Calculated properties

Crystal	Functional	Remark	Result
Pb(001) on BaWO4(101) (scheelite structure)	r2SCAN+rVV10	-	spacing 2.94 Å
Ag3AsSe3(11-20) [R3c]/SrWO4(112) [I41/a] junction	r2SCAN+rVV10 with HSE06 band edges	-	valence offset (film less substrate) 3.52 eV; conduction offset (film less substrate) -1.09 eV
GaSe/Mo0.5W0.5Se2 vdW heterojunction	r2SCAN+rVV10 with HSE06 band edges	this method failed a lab check: barrier for holes	hole barrier from the lower sheet into the upper 0.910 eV
Rb2O(111) [Fm-3m]/SiC2N4(111) [Pn-3m] junction	r2SCAN+rVV10 with HSE06 band edges	-	valence offset (film less substrate) 1.93 eV; conduction offset (film less substrate) -0.89 eV
TaRu(101) [P4/mmm]/YB12(110) [Fm-3m]	r2SCAN+rVV10	-	work of separation 5.10 J/m²; shortest distance across 2.16 Å; contact potential -0.72 eV
As(0001)/1L WSi2N4 junction	r2SCAN+rVV10 with HSE06 band edges	this method failed a lab check: a barrier's change between two contacts, against spectra	electron barrier 1.509 eV; hole barrier 1.185 eV
RbMnF3(100) [Pm-3m]/Te(10-10) [P3121] junction	r2SCAN+rVV10 with HSE06 band edges	-	valence offset (film less substrate) -1.39 eV; conduction offset (film less substrate) 3.68 eV
LaH2(111) [Fm-3m]/TiAl3(101) [I4/mmm]	r2SCAN+rVV10	-	work of separation 2.10 J/m²; shortest distance across 1.88 Å; contact potential -1.88 eV